DFT results

crystal	symmetry	system	functional	remark	formation energy [eV]
Y$_{2}$Hf$_{2}$O$_{7}$	C2/m, monoclinic	neutral O monovacancy (2-fold site), pure-element reservoirs, 33-atom supercell	GGA-PBE	doubtful: it includes the strain energy of another functional's geometry	6.4
SiSn	Imm2	neutral Si-on-Sn antisite (site 2 of 3), 30-atom cell, Si-rich	r²SCAN+SOC	doubtful: it includes the strain energy of another functional's geometry	0.3
Au$_{2}$SnS$_{3}$	Cc, monoclinic	neutral Au monovacancy (site 2 of 2), pure-element reservoirs, 36-atom supercell	PET-OMat-S (machine-learned potential)	-	0.9
CoAuSi$_{4}$	C2/m, monoclinic	neutral antisite Si on the Au sublattice, biaxially strained by -0.8% in the (10$\bar{1}$0) plane (ordered-cell indices), supercell of 24 atoms, chemical potentials of the pure elements	GGA-PBE	-	0.3
MoGaAs	Fmm2	neutral Mo-on-As antisite, under +0.8% of biaxial strain in the (110) plane, 27-atom cell, from the pure elements	rev-vdW-DF2	doubtful: it includes the strain energy of another functional's geometry	2.1
ordered HfSe$_{0.75}$Te$_{1.25}$	P3m1, trigonal	neutral antisite Te on the Se sublattice (site 3 of 3), pure-element reservoirs, 36-atom supercell	PBE+D3(BJ)	-	0.8
ZnTe	Imm2, orthorhombic	neutral Te monovacancy, Te-rich chemical potentials, 32 atoms per supercell, biaxial ε$_{∥}$ = -3% in (110)	LDA	doubtful: it includes the strain energy of another functional's geometry	3.2
fluorite-type PtIn$_{2}$	-	neutral In monovacancy, 24-atom simulation cell, In-rich chemical potentials	GGA-PBEsol	-	1.8
Hf4S2Se3Te3	P3m1	neutral Te-on-Se antisite (site 2 of 3), 36-atom cell, from the pure elements	optB88-vdW	doubtful: it includes the strain energy of another functional's geometry	1.1
MgZn3O4	P3m1	neutral O vacancy (site 2 of 4), 32-atom cell, from the pure elements	GGA-PBE	-	5.3
Ca$_{3}$PI$_{3}$	Pm$\bar{3}$m, cubic	neutral antisite I on the P sublattice, pure-element reservoirs, 28-atom supercell	r²SCAN	doubtful: it includes the strain energy of another functional's geometry	0.2
Sn$_{4}$Si$_{4}$C$_{5}$Ge$_{3}$	Pm, monoclinic	neutral antisite Ge on the Si sublattice (site 2 of 4), pure-element reservoirs, 32-atom supercell	SevenNet-l3i5 (machine-learned potential)	-	0.7
In$_{2}$AlP$_{3}$	P3m1, trigonal	neutral Al monovacancy, pure-element reservoirs, 24-atom supercell	PBEsol+D3(BJ)	doubtful: it includes the strain energy of another functional's geometry	4.7
VZn$_{3}$	Pm$\bar{3}$m, cubic	neutral antisite Zn on the vanadium sublattice, 32-atom simulation cell, V-rich chemical potentials	GGA-PBEsol	-	1.1
W$_{3}$GeSi$_{5}$	Cm, monoclinic	neutral Si monovacancy (site 2 of 5), pure-element reservoirs, 27-atom supercell	PET-MAD-S 1.6 (machine-learned potential)	-	1.8
Ga$_{2}$AlP$_{3}$	P$\bar{1}$, triclinic	neutral P monovacancy (next to 3 Ga and 1 P), pure-element reservoirs, 24-atom supercell	GGA-PBE	-	2.2
vacancy-ordered double perovskite Cs$_{2}$PtI$_{6}$	-	neutral Pt interstitial, pure-element reservoirs, 36-atom supercell	AM05	doubtful: it includes the strain energy of another functional's geometry	0.6
ordered Hf$_{0.75}$Zr$_{0.25}$C	Pmmm, orthorhombic	neutral C monovacancy (site 1 of 3), pure-element reservoirs, 32-atom supercell	PET-OMAD-S (machine-learned potential)	-	1.4
SiGe	P63/mmc	neutral Ge-on-Si antisite, 32-atom cell, Ge-rich	GGA-PBE	doubtful: it includes the strain energy of another functional's geometry	0.2
Hf$_{3}$CN$_{2}$	C2/m, monoclinic	neutral Hf monovacancy (site 1 of 2), pure-element reservoirs, 30-atom supercell	r²SCAN	-	3.5
WC-type TaAs	-	neutral N interstitial, 36-atom simulation cell, As-rich chemical potentials	PET-OMAD-S (machine-learned potential)	-	0.0
Sn3GeO8	Pmmm	neutral Sn vacancy (site 1 of 3), 24-atom cell, from the pure elements	r²SCAN	doubtful: it includes the strain energy of another functional's geometry	12.6
SrCaSi	Pnma, orthorhombic	neutral Sr monovacancy, pure-element reservoirs, 24-atom supercell	MACE-MPA-0+D3(BJ) (machine-learned potential)	-	2.3
MgAgSb	I$\bar{4}$m2, tetragonal	neutral H interstitial, (001) biaxial strain ε = +1.2%, 24-atom cell, relative to the pure elements	PET-MAD-S 1.6 (machine-learned potential)	-	1.3
ordered Ge$_{0.5}$Si$_{2.5}$N$_{4}$	Pm, monoclinic	neutral O interstitial, pure-element reservoirs, 28-atom supercell	SevenNet-0 (machine-learned potential)	-	1.9
Y$_{2}$HfSiO$_{7}$	Cm, monoclinic	neutral O monovacancy (site 1 of 5), pure-element reservoirs, 33-atom supercell	LDA	doubtful: it includes the strain energy of another functional's geometry	7.5
CsCd$_{4}$As$_{3}$	R$\bar{3}$m, rhombohedral	neutral Cs monovacancy, pure-element reservoirs, 32-atom supercell	SevenNet-0 (machine-learned potential)	-	1.6
Al$_{4}$PAs$_{2}$Sb	Pm, monoclinic	neutral As interstitial, pure-element reservoirs, 32-atom supercell	GGA-PBE	-	2.5
GeSiO4	Cc	neutral Si-on-Ge antisite (site 1 of 2), 24-atom cell, from the pure elements	GGA-PBE	doubtful	-3.4
ordered MoSe$_{1.5}$Te$_{0.5}$	P3m1, trigonal	neutral Cu interstitial, pure-element reservoirs, 24-atom supercell	LDA	doubtful: it includes the strain energy of another functional's geometry	1.4
FeNiF$_{4}$	Cmmm, orthorhombic	neutral H interstitial, pure-element reservoirs, 24-atom supercell	GGA-PBEsol	doubtful: it includes the strain energy of another functional's geometry	1.3
MoCr$_{2}$Ge$_{6}$	C222, orthorhombic	neutral Ge monovacancy (next to 2 Cr, 5 Ge and 3 Mo), pure-element reservoirs, 36-atom supercell	r²SCAN	doubtful: it includes the strain energy of another functional's geometry	-1.0